hexagonal La2O3 (P-3m1), Si on La's site next to a vacancy of O, charge +2, spin 1/2, on the O site with 6 La at a mean 2.73 Å, about Cs symmetry, nucleus: La with 7 O at 2.38 to 2.75 Å, 6.13 Å from the atom with the most spin | DD-PBE0 on HSE06 geometries (remark: the isotropic part lacks core polarization) | isotropic ¹³⁹La hyperfine coupling a: 12.9 MHz | axial ¹³⁹La hyperfine coupling b (A∥ = a + 2b): 0.24 MHz